Calculated properties

the gas-phase dissociative electron attachment e⁻ + TiCl3(NMe2) → TiCl3 + NMe2⁻ was studied in r2SCAN-D4//ωB97X-D3(BJ) (remark: not checked against measurements), where its thermochemical threshold E<sub>th</sub>(0 K) equals 2.78 eV. Within PBE0-D3(BJ)//ωB97X-D3(BJ), the gas-phase dissociative electron attachment e⁻ + GeMe2(NH2) → GeMe(NH2)⁻ + CH3 (remark: not checked against measurements) is found to have a thermochemical threshold E<sub>th</sub>(0 K) of 1.53 eV. the gas-phase dissociative ionization e⁻ + AlMe(OAc) → AlMe⁺ + OAc + 2 e⁻ was studied in CCSD(T)//ωB97X-D3(BJ) (remark: not checked against measurements), where its thermochemical threshold E<sub>th</sub>(0 K) equals 12.08 eV. electron-impact dissociative attachment of TeO<sub>2</sub>F gas forming TeO<sub>2</sub> and F⁻ was studied in CCSD(T)//ωB97X-D3(BJ) (remark: not checked against measurements), where its thermochemical threshold E<sub>th</sub>(0 K) equals -1.01 eV. Within r2SCAN-D4//ωB97X-D3(BJ), the gas-phase electron-impact dissociative ionization e + InHI → InI⁺ + H + 2e (remark: not checked against measurements) is found to have a thermochemical threshold E<sub>th</sub>(0 K) of 9.72 eV. the gas-phase dissociative electron attachment e⁻ + IrCp(py) → IrCp⁻ + pyridine (py: pyridine) was studied in B2GP-PLYP-D3(BJ)//ωB97X-D3(BJ) (remark: not checked against measurements), where its thermochemical threshold E<sub>th</sub>(0 K) equals 2.76 eV. the gas-phase ion-pair formation e⁻ + Te(OH)(OEt) → Te(OH)⁻ + OEt⁺ (rearranged) + e⁻ was studied in CCSD(T)//ωB97X-D3(BJ) (remark: not checked against measurements), where its thermochemical threshold E<sub>th</sub>(0 K) equals 6.96 eV. Within B2GP-PLYP-D3(BJ)//ωB97X-D3(BJ), the gas-phase dissociative ionization e⁻ + CoMe(CO)4 → CoMe(CO)3⁺ + CO + 2 e⁻ (remark: not checked against measurements; the double hybrid and the other functionals disagree) is found to have a thermochemical threshold E<sub>th</sub>(0 K) of 10.21 eV.